DFT results

DFT (r2SCAN) gives decohesion between adjacent (110) planes in cubic silicon carbide (F-43m, cubic) (cleaved between atomic layers 1.54 Å apart, each surface terminated by both Si and C) a rigid separation energy (at a rigid opening of 0.15 Å) of 0.258 J/m², a rigid separation energy (at a rigid opening of 0.3 Å) of 0.873 J/m², a rigid separation energy (at a rigid opening of 0.45 Å) of 1.668 J/m², a rigid separation energy (at a rigid opening of 0.6 Å) of 2.529 J/m², a rigid separation energy (at a rigid opening of 0.8 Å) of 3.660 J/m² and a rigid separation energy (at a rigid opening of 1.05 Å) of 4.919 J/m².
DFT (r2SCAN) predicts that brittle cleavage on a (111) plane containing an interstitial hydrogen layer in cubic aluminum (Fm-3m, cubic) (3.63 H atoms/nm² (1 per 4 primitive surface cells), charge-neutral supercell, cleaved between atomic layers 2.30 Å apart) has a rigid separation energy (rigidly separated, far apart) of 1.572 J/m².
DFT (r2SCAN) gives decohesion between adjacent (100) planes in cubic ruthenium aluminide (Pm-3m, cubic) (cleavage between adjacent Ru and Al planes spaced 1.49 Å apart) (remark: r2SCAN probably overstates the clean faces' magnetism) a rigid separation energy (at a rigid opening of 1.05 Å) of 3.075 J/m², a rigid separation energy (at a rigid opening of 1.4 Å) of 4.018 J/m², a rigid separation energy (at a rigid opening of 1.9 Å) of 4.907 J/m², a rigid separation energy (at a rigid opening of 2.6 Å) of 5.567 J/m², a rigid separation energy (at a rigid opening of 3.6 Å) of 5.932 J/m² and a rigid separation energy (rigidly separated, far apart) of 6.105 J/m².
DFT (r2SCAN) gives decohesion between adjacent (10-11) planes in hexagonal silicon nitride (P6<sub>3</sub>/m, hexagonal) (β-Si3N4-type structure, cut between atomic planes 0.26 Å apart, with N outermost on both sides) a rigid separation energy (at a rigid opening of 1.4 Å) of 6.526 J/m², a rigid separation energy (at a rigid opening of 1.9 Å) of 7.431 J/m², a rigid separation energy (at a rigid opening of 2.6 Å) of 7.711 J/m², a rigid separation energy (at a rigid opening of 3.6 Å) of 7.823 J/m² and a rigid separation energy (rigidly separated, far apart) of 7.864 J/m².